Calculated properties

C5H7N11O6 (space group P-1) (pressurized to 2 GPa) was studied in vdW-DF-cx (remark: doubtful), where its electron effective mass equals 5.83 m_e.
ordered Mg1.5Cd0.5Ag (space group P4/mmm) was studied in r2SCAN, where its formation energy per atom equals -0.19 eV atom⁻¹.
Within r2SCAN, NiCu10Al3 (space group P3m1) (pressurized to 16 GPa) is found to have a relative volume change of -8.469 %.
Co3Pd2Ge3 (space group P3m1) was studied in LDA, where its mean atomic volume equals 12.8 Å³ per atom.
Within HSE06, Cu2Ag6In (space group Immm) is found to have a mean atomic volume of 17.0 Å³ per atom.
Within SCAN+rVV10, Mn3Sn (space group P63/mmc) (remark: doubtful: it includes the strain energy of another functional's geometry) is found to have a formation energy per atom of 0.20 eV atom⁻¹.
Experiment gives K2FeF5 (Pna21) an ordered moment of 3 μB (for Fe, neutron diffraction). K2FeF5 (space group P4/mmm) was studied in r2SCAN, where its maximum atom-resolved spin moment equals 4.212 μB.
BaSrAgBi (space group F-43m) (+2% biaxial strain in the (111) plane) was studied in LDA, where its strain energy per atom equals 5.141 meV per atom and its direction-averaged in-plane stress σ_ip (positive for tension) equals 1.304 GPa.
NbCu2Co (space group P4/mmm) was studied in HSE06, where its mean atomic volume equals 12.9 Å³ per atom.
CaPt3Si2 (space group P6/mmm) was studied in BLYP, where its bulk elastic modulus equals 122 GPa.
PdO2F2 (space group P-1) (ε_biax = +0.8% in the (100) plane) was studied in r2SCAN+D3(BJ), where its maximum distance from O to its first-shell neighbors equals 1.292 angstrom and its strain component in the direction normal to (100) equals -0.946 %.
Within r2SCAN, Au3Ag (space group I4/mmm) is found to have a ρ of 16.61 g/cm^3, an average distance from each atom to its closest neighbor of 2.907 angstrom, a unit-cell parameter a of 4.111 angstrom, a lattice parameter c of 8.266 angstrom and an Ag-site bond length averaged over the 12 nearest neighbours of 2.912 angstrom.